HSE06//r2SCAN+rVV10 run on reorganized form of the bare monoclinic HfO2 (001) facet after removal of 5.7 O/nm² and addition of 2 Cl in place of each, removal of one surface atom as HfCl4(g), 1.05 nm² cell (remark: not checked against measurements; a rebuilt layer, which a real surface needn't reach; an upper bound) finished: removal energy at the easiest site found, with any ligands taken from the surface = 1.84 eV
rev-vdW-DF2//r2SCAN+rVV10 run on bare Si0.5Ge0.5(100), with buckled dimers (p(2×2)), removal of one surface atom as Ge(g), 1.23 nm² cell (remark: not checked against measurements; an upper bound; one random arrangement of the alloy) finished: removal energy at the easiest site found, with any ligands taken from the surface = 4.74 eV
r2SCAN+rVV10 run on initially bare Al(110), after adsorbing 4.4 F per nm², removal of one surface atom as AlF(g), 0.90 nm² cell (remark: not checked against measurements; a rebuilt layer, which a real surface needn't reach; an upper bound) finished: removal energy at the easiest site found, with any ligands taken from the surface = 2.64 eV
RPBE//r2SCAN+rVV10 run on initially bare Cu(110), after adsorbing 22.3 F per nm², removal of one surface atom as CuF(g), 0.72 nm² cell (remark: not checked against measurements; a rebuilt layer, which a real surface needn't reach; an upper bound) finished: removal energy at the easiest site found, with any ligands taken from the surface = 1.34 eV
r2SCAN+rVV10 run on Cl-covered Pd(110) at a coverage of 7.0 Cl atoms/nm², starting from the clean surface, removal of one surface atom as PdCl2(g), 0.86 nm² cell (remark: not checked against measurements; an upper bound; its electronic state is in doubt; r2SCAN+rVV10's magnetism here may be an artefact) finished: removal energy at the easiest site found, with any ligands taken from the surface = 4.71 eV
rev-vdW-DF2//r2SCAN+rVV10 run on Si(100)-(2×1) passivated with one H per dimer atom, in which 1.7 H/nm² have been swapped for F, removal of one surface atom as SiF(g), 1.18 nm² cell (remark: not checked against measurements; an upper bound) finished: removal energy at the easiest site found, with any ligands taken from the surface = 5.76 eV
rev-vdW-DF2//r2SCAN+rVV10 run on initially bare wurtzite ZnO(10-10), after replacing 1.5 O per nm² by 2 Cl each, removal of one surface atom as ZnCl2(g), 1.34 nm² cell (remark: not checked against measurements; an upper bound) finished: removal energy at the easiest site found, with any ligands taken from the surface = 3.30 eV
RPBE//r2SCAN+rVV10 run on hydroxylated α-Al2O3(0001) with 15.3 bridging OH/nm², after substitution of 5.1 OH/nm² by Br, removal of one surface atom as AlBr3(g), 1.37 nm² cell (remark: not checked against measurements; a rebuilt layer, which a real surface needn't reach; an upper bound) finished: removal energy at the easiest site found, with any ligands taken from the surface = 1.52 eV